Calculated properties

orthorhombic ZrMo<sub>2</sub>C (space group Cmmm, #65) was studied in PET-OMat-S (machine-learned potential), where its volume equals 15.0 Å³/atom.

orthorhombic InGa<sub>3</sub>AsBi<sub>3</sub> (space group Amm2, #38) (+0.5% biaxial strain in the (001) plane) was studied in MACE-MPA-0+D3(BJ) (machine-learned potential), where its lowest optical phonon at the zone centre (negative if imaginary) equals 32.57 cm⁻¹.

Within optB88-vdW, tetragonal LiZn<sub>2</sub>AlSe<sub>4</sub> (space group I-42m, #121) is found to have an electron effective mass of 0.16 m_e.

Within HISS, orthorhombic MgVO<sub>3</sub> (space group Cmcm, #63) (-3% uniaxial strain along [001]) is found to have a theoretical band gap of 5.58 eV.

tetragonal LaRu<sub>2</sub>SiAs (space group I4mm, #107) was studied in AM05, where its formation energy equals -0.88 eV/atom.

monoclinic CdAsS<sub>2</sub>Br (space group C2/m, #12) was studied in hybrid DFT (HSE06), where its theoretical smallest direct gap equals 1.768 eV.

Within DFT-LDA, trigonal ordered SiSe<sub>1.75</sub>S<sub>0.25</sub> (space group P3m1, #156) is found to have a shear modulus (Hill average) of 28.53 GPa, a Young's modulus (Hill average) of 69.85 GPa, a highest zone-centre vibration of the computed cell of 481.1 cm⁻¹, an energy of mixing from SiS2 and SiSe2 in the P-3m1 structure of 6.771 meV/atom and a Poisson's ratio (Hill average) of 0.224.

Within AM05, CsKH2 (space group R3m) is found to have an electron effective mass of 0.46 m_e.

Within DFT (PBEsol), cubic Sc<sub>4</sub>Au<sub>4</sub>Sn<sub>3</sub>Ge (space group P-43m, #215) is found to have a theoretical band gap of 0.18 eV.

TiNi2In (space group Fm-3m) was studied in r2SCAN+rVV10, where its volume equals 13.8 Å³/atom.

Within optB88-vdW, La2Ag2O5 (space group C2/m) (-3% biaxial strain in the (100) plane) is found to have a density of states within about 0.2 eV of the Fermi level of 0.290 states/eV per atom.

rhombohedral Mo<sub>2</sub>Ru<sub>4</sub>RhAl (space group R-3m, #166) was studied in DFT (PBEsol), where its density of states within about 0.2 eV of the Fermi level equals 0.504 states/eV per atom, its shear modulus (Hill average) equals 113.3 GPa, its Young's modulus (Hill average) equals 299.0 GPa, its elastic constant C11 equals 486.0 GPa, its elastic constant C12 equals 240.4 GPa and its elastic constant C13 equals 142.9 GPa.

Within DFT (PBEsol), cubic Mn<sub>2</sub>CoGe (space group F-43m, #216) (remark: doubtful) is found to have a density of states within about 0.2 eV of the Fermi level of 0.831 states/eV per atom, a mean Fermi velocity of 1.247 10⁵ m/s, a spin polarisation near the Fermi level of 97.40 % and a largest spin moment on one atom of 2.640 μB.

Within DFT (PBEsol), orthorhombic InO (space group Immm, #71) is found to have a lowest optical phonon at the zone centre (negative if imaginary) of 131.0 cm⁻¹.

tetragonal CaAl<sub>2</sub>S<sub>4</sub> (space group P-42m, #111) was studied in DFT (PBEsol), where its lowest optical phonon at the zone centre (negative if imaginary) equals 93.53 cm⁻¹, its mean electronic relative permittivity equals 4.358, its long-wavelength refractive index (mean over directions) equals 2.088 and its birefringence (extraordinary less ordinary index) equals -0.069.

Within WC, rhombohedral Sb<sub>3</sub>Al<sub>2</sub>PAs<sub>4</sub> (space group R3m, #160) is found to have a density of states within about 0.2 eV of the Fermi level of 0.345 states/eV per atom.

Within TM, NbCo3Si4 (space group R3) is found to have a theoretical band gap of 0.00 eV.

Within QSGW, baddeleyite-type TiO<sub>2</sub> (space group P2<sub>1</sub>/c, #14) is found to have a theoretical band gap of 4.48 eV. Experiment gives TiO2 (anatase, I41/amd) a band gap of 3.2 eV (bulk).

cubic MnZrF<sub>6</sub> (+1% biaxial strain in the (001) plane) was studied in DFT (PBEsol), where its theoretical band gap equals 2.41 eV.

orthorhombic AgCuO<sub>2</sub> (space group Pmmm, #47) was studied in DFT-LDA (remark: doubtful: it includes the strain energy of another functional's geometry), where its formation energy equals -0.57 eV/atom.

tetragonal Ba<sub>3</sub>In<sub>2</sub>O<sub>5</sub>Se (space group P4/mmm, #123) was studied in DFT (r2SCAN) (remark: without LO-TO splitting), where its highest zone-center phonon equals 692 cm-1.

Within PBEsol+D3(BJ)+SOC, B3 BeTe is found to have a volume of 21.3 Å³/atom.

trigonal Se (-1.5% biaxial strain in the (10-10) plane) was studied in vdW-DF2, where its energy relative to the unstrained cell equals 1.843 meV/atom and its mean in-plane stress, positive in tension equals -0.615 GPa.

tetragonal ordered Cd<sub>0.5</sub>Hg<sub>0.5</sub>S (space group I-42d, #122) was studied in DFT (PBEsol), where its volume equals 25.0 Å³/atom.